Computed values

Within rev-vdW-DF2//r2SCAN+rVV10, the reaction O-AlH2(NMe3)* + H2O → O-AlH(OH)(NMe3)* + H2 (co-reactant's ligand exchange; following O-H* + AlH3(NMe3) → O-AlH2(NMe3)* + H2; the grafted Al is bonded to one O of the surface) on α-cristobalite SiO2(101) with 4.9 single silanols per nm² (1.63 nm² cell) (remark: r2SCAN+rVV10 missed its lab check on barriers; a higher saddle may lie on the way) is found to have an activation energy Ea measured from the adsorbed state of 0.53 eV, an energy of the activated complex with the isolated reactants taken as zero of -0.21 eV and a ΔE‡_rev (adsorbed products → TS) of 1.35 eV.